Calculated properties

Formula & Space group & Functional & B$_0$ [GPa] \\
\hline
intermetallic Ti$_4$Cu$_3$ & P6/mmm & PET-OMAD-S (machine-learned potential) & 123 \\